First-principles data

Compound  Theory  Remark  log10 k_uni (s⁻¹) in the high-pressure limit at 200 °C  log10 k_uni (s⁻¹) in the high-pressure limit at 300 °C  log10 k_uni (s⁻¹) in the high-pressure limit at 400 °C
the gas-phase reaction AsH2(OEt) → AsH + EtOH  transition-state theory on ωB97M-V//PBE0-D3(BJ)  not checked against measurements; the products need a change of spin  -10.0  -5.9  -2.9